DFT results

Crystal, Space group, Case, Theory, Remark, Result
the Si vacancy on Ca-terminated CrB-type CaSi(010), -, "ideal cut, lowest-energy termination", r2SCAN, not checked against measurements; uses lower magnetic states in which it wasn't relaxed, E_f^eff at 300 °C (relative to stoichiometric bulk) 1.05 eV
alpha-quartz silica, -, "nitrogen at an interstitial site (Nᵢ), charge -2, spin 1/2, about C1 symmetry, nucleus: Si with 4 O at 1.68 to 1.76 Å and 1 N at 1.73 Å, 1.73 Å from the atom with the most spin", DD-PBE0 on HSE06 geometries, this charge is never the stable one, site spin magnetisation (Voronoi-cell integration) -0.003 electrons
InCl₃ adsorption complex on clean Ir(111), -, "coverage 0.98 per nm², intact", r2SCAN+rVV10, "at best metastable, as a reacted form is lower in r2SCAN+rVV10", surface deformation energy 0.15 eV; adsorbate distortion energy 2.12 eV; interaction energy between the deformed adsorbate and the deformed surface -5.13 eV; change in nonlocal dispersion energy on adsorption -0.63 eV; ZPE change on adsorption 0.02 eV; highest harmonic ν̃ of the adsorbate 375 1/cm
non-crystalline In-Ga oxide of metal composition In:Ga = 1:1, -, "O atom (neighbours Ga at 1.82 Å (which has 4 O), In at 2.11 Å (6 O), In at 2.14 Å (5 O); 3.94 Å from the defect) at interstitial H (charge -1; as H on metal; nearest metals In at 1.8 Å, Ga at 2.3 Å, Ga at 2.9 Å, In at 3.0 Å and Ga at 3.2 Å)", r2SCAN ΔSCF, "not checked against measurements; a learned potential made the glass; usually not the lowest form at this charge; without the cell's charged background, about 0.2 eV higher per unit of positive charge", O 1s binding energy relative to the average for oxygen in the defect-free film -0.28 eV
non-polar orthorhombic (Pbcn) Hf0.5Zr0.5O2 with Y on 3.12% of the cation sites and Ta on 3.12% of the cation sites, -, "stress-free, one quasi-random Hf15Zr15YTaO64 cell", r2SCAN+rVV10, -, cell volume normalised by the number of cation sites 36.72 Å^3
diamond cubic Si, Fd-3m, "interstitial Ge, net spin 1 μB at charge +1 and 0 μB at charge 0, in a metastable form at charge 0", HISS, "one charge is never the lowest (negative U); the carrier changes its orbital on the way; one vibration describes it poorly; from an extrapolated curve; such barriers missed their lab check, and real ones can be far lower", "classical electron trapping barrier from configuration-coordinate potential energy curves, defect charge +1 before capture 0.08 eV"
diamond-cubic germanium, -, "substitutional yttrium impurity (YGe), in its lowest form at each charge", HSE06, -, "CTL (+1/-1) referenced to the valence band edge, cell volume changed hydrostatically by -1.5% 0.049 eV; CTL (+1/-1) referenced to the valence band edge, cell volume changed hydrostatically by +1.5% 0.069 eV; defect level E(+1/-1) − Ev in the most stable orientation, uniaxially stressed along [110] to -1% strain 0.008 eV; defect level E(+1/-1) − Ev in the most stable orientation, uniaxially stressed along [110] to +1% strain 0.035 eV"
single Br atom on a freestanding h-BN monolayer with one B vacancy, -, -, transition-state theory on r2SCAN+rVV10, "not checked against measurements; the atom probably desorbs more easily than it passes; rough, by a factor of ten or more; no tunnelling", "log₁₀ of the rate in s⁻¹ of crossing the membrane's permeation barrier from the landing site (T = 25 °C) -32.2; log10 of the prefactor for crossing the barrier through the sheet in s⁻¹ (from where it lands, 25 °C) 11.9; log₁₀ of the rate in s⁻¹ of crossing the membrane's permeation barrier from the landing site (T = 400 °C) -7.6; log10 of the prefactor for crossing the barrier through the sheet in s⁻¹ (from where it lands, 400 °C) 11.9"